| Crystal | Symmetry | System | Functional | Result |
|---|---|---|---|---|
| SSeSn | Pmn2<sub>1</sub> | - | HSE06+D3(BJ) | computed smallest direct gap 1.618 eV |
| Cl<sub>6</sub>STl<sub>2</sub> | Fm-3m | - | HSE06 | computed smallest direct gap 2.981 eV |
| HfTi2In3 | P-3m1 | - | PBEsol | density of states within about 0.2 eV of the Fermi level 0.872 states/eV per atom; shear modulus (Hill average) 31.31 GPa; Young's modulus (Hill average) 84.91 GPa; elastic constant C11 159.2 GPa; elastic constant C12 109.5 GPa; elastic constant C13 40.36 GPa |
| Cu<sub>2</sub>In<sub>2</sub>S<sub>3</sub>Te | C2 | - | PBEsol | formation energy -0.42 eV/atom |
| CHf<sub>2</sub>Mg | R3m | - | r2SCAN | resistivity from phonons at 300 K (in the basal plane) 19.21 μΩ cm; resistivity from phonons at 300 K (along c) 60.25 μΩ cm; electron-phonon coupling constant λ 0.324; electrons' mean free path at 300 K 6.724 nm |
| F<sub>6</sub>RaRb | Pm-3 | uniaxially strained by -1% along [001] | r2SCAN | lowest optical phonon at the zone centre (negative if imaginary) 70.85 cm⁻¹ |
| Mo<sub>3</sub>Nb<sub>2</sub>Ta | P4/mmm | - | r2SCAN | volume 16.7 Å³/atom |
| HfZrO4 | Cmmm | at 3 GPa | WC | computed band gap 3.63 eV |